Calculated properties

Task: estimate the hybrid DFT (HSE06) result for Hf substituting for Ti in MgTi2Nb (P4/mmm) (1 in 16).
Answer: mean density of states in a window of roughly ±0.4 eV centred on EF 0.948 states/eV per atom

Task: estimate the r2SCAN+rVV10 result for Ni5Pd2Fe2 (C2/m).
Answer: mean density of states in a window of roughly ±0.4 eV centred on EF 0.729 states/eV per atom, electron spin polarization in an energy window around EF -63.95 % and max. atomic spin moment ms 3.221 Bohr magnetons

Q: What does hybrid DFT (HSE06) give for a neutral aluminum vacancy defect (VAl) (site 4 of 9) in Al9NiPt5 (P3m1) (45-atom cell) (remark: doubtful)?
A: The mean density of states in a window of roughly ±0.4 eV centred on EF is 0.203 states/eV per atom.

Q: What does r2SCAN+SOC give for TaRhCu2 (I-4m2)?
A: The mean density of states in a window of roughly ±0.4 eV centred on EF is 0.553 states/eV per atom.

Task: estimate the hybrid DFT (HSE06) result for Ga2Mg5Ca (C2/m).
Answer: mean density of states in a window of roughly ±0.4 eV centred on EF 0.315 states/eV per atom

Task: estimate the DFT (PBEsol) result for aluminum substituting for silicon (AlSi) in Co2Pt2SiGe (P4mm) (1 in 4).
Answer: mean density of states in a window of roughly ±0.4 eV centred on EF 0.984 states/eV per atom, electron spin polarization in an energy window around EF -17.83 %, net μ_spin per cell 1.766 Bohr magnetons and max. atomic spin moment ms 0.309 Bohr magnetons

Task: estimate the DFT (PBEsol) result for In5PdY3 (P-62m).
Answer: mean density of states in a window of roughly ±0.4 eV centred on EF 0.346 states/eV per atom

Q: What does r2SCAN+SOC give for Zn substituting for Cu in Au2CuIn2Sn (P-4m2) (1 in 4)?
A: The mean density of states in a window of roughly ±0.4 eV centred on EF is 0.348 states/eV per atom.

Q: What does hybrid DFT (HSE06) give for Al3Cu8Ru (P3m1)?
A: The mean density of states in a window of roughly ±0.4 eV centred on EF is 0.299 states/eV per atom.

Q: What does DFT (r2SCAN) give for Ni3CoRu4 (Imm2)?
A: The mean density of states in a window of roughly ±0.4 eV centred on EF is 1.194 states/eV per atom, the electron spin polarization in an energy window around EF is 5.55 % and the max. atomic spin moment ms is 1.778 Bohr magnetons.

Task: estimate the DFT-LDA result for Sb substituting for Sn in SnGe4 (Imma) (1 in 6).
Answer: mean density of states in a window of roughly ±0.4 eV centred on EF 0.189 states/eV per atom

Q: What does HISS give for W substituting for Sc in MgSc2Al9 (P4/mmm) (1 in 8)?
A: The mean density of states in a window of roughly ±0.4 eV centred on EF is 0.311 states/eV per atom.

Task: estimate the DFT (r2SCAN) result for B substituting for C in Cr23C6 (Fm-3m) (1 in 6).
Answer: mean density of states in a window of roughly ±0.4 eV centred on EF 0.777 states/eV per atom

Task: estimate the DFT (r2SCAN) result for In5S7 (C2/m).
Answer: mean density of states in a window of roughly ±0.4 eV centred on EF 0.146 states/eV per atom

Task: estimate the DFT-LDA result for zirconium substituting for tantalum (ZrTa) in MoTaN (P4/nmm) (1 in 8).
Answer: mean density of states in a window of roughly ±0.4 eV centred on EF 0.281 states/eV per atom

Q: What does hybrid DFT (HSE06) give for magnesium substituting for zinc (MgZn) (next to 6 Cu and 8 Zn) in Zn3Cu4 (I4/mmm) (1 in 15)?
A: The mean density of states in a window of roughly ±0.4 eV centred on EF is 0.211 states/eV per atom.

Task: estimate the HSE12s result for manganese substituting for chromium (MnCr) (site 3 of 4) in Cr3TlSe5 (P-1) (1 in 12).
Answer: mean density of states in a window of roughly ±0.4 eV centred on EF 0.145 states/eV per atom, electron spin polarization in an energy window around EF 78.63 %, net μ_spin per cell 37 Bohr magnetons and max. atomic spin moment ms 4.562 Bohr magnetons

Task: estimate the hybrid DFT (HSE06) result for Pb substituting for Sn in Y6NiSn2 (P-62m) (1 in 6).
Answer: mean density of states in a window of roughly ±0.4 eV centred on EF 0.964 states/eV per atom

Q: What does DFT (r2SCAN) give for Al10Pt4NbTa (Cmmm)?
A: The mean density of states in a window of roughly ±0.4 eV centred on EF is 0.369 states/eV per atom.

Task: estimate the TASK result for MnTiTe4 (P-3m1).
Answer: mean density of states in a window of roughly ±0.4 eV centred on EF 0.416 states/eV per atom, electron spin polarization in an energy window around EF 53.77 % and max. atomic spin moment ms 3.869 Bohr magnetons

Q: What does r2SCAN+rVV10 give for Si substituting for C in TiCr2AlC2 (P63/mmc) (1 in 16)?
A: The mean density of states in a window of roughly ±0.4 eV centred on EF is 0.454 states/eV per atom, the electron spin polarization in an energy window around EF is 32.93 %, the net μ_spin per cell is 29.42 Bohr magnetons and the max. atomic spin moment ms is 2.010 Bohr magnetons.

Q: What does DFT (r2SCAN) give for a neutral interstitial hydrogen atom (H_{i}) in IrLa2 (P-3m1) (27-atom cell)?
A: The mean density of states in a window of roughly ±0.4 eV centred on EF is 0.747 states/eV per atom.

Q: What does DFT (PBEsol) give for a neutral Pd vacancy (4-fold site) in La2Pd3TiGe4 (P-4m2) (30-atom cell)?
A: The mean density of states in a window of roughly ±0.4 eV centred on EF is 0.542 states/eV per atom.

Q: What does r2SCAN+SOC give for NiIr2 (Pnma)?
A: The mean density of states in a window of roughly ±0.4 eV centred on EF is 1.253 states/eV per atom.